First-principles data

Task: estimate the HSE06//r²SCAN+rVV10 result for the removal of one surface atom as H2O(g) on α-quartz SiO2(0001) with 9.7 F per nm², after adsorbing 4.2 HF per nm² (1.44 nm² cell) (remark: not checked against measurements; a rebuilt layer, which a real surface needn't reach; an upper bound).
Answer: removal energy (at the easiest site found, with any ligands taken from the surface) 0.63 eV

Q: What does harmonic transition-state theory on rev-vdW-DF2 give for the reaction N2O* → N2* + O* on Ir(111) precovered with 3.1 acac per nm² (1.61 nm² cell, acac: acetylacetonate) (remark: this method missed its lab check on clean surfaces' barriers; an adsorbed state may be short-lived; the layer has a lower arrangement that the search missed; the search may have missed a lower arrangement of the layer)?
A: The log10 of the forward rate constant in s⁻¹ (200 °C) is 12.8, the log10 of the forward rate constant in s⁻¹ (300 °C) is 12.9 and the log10 of the forward rate constant in s⁻¹ (400 °C) is 12.9.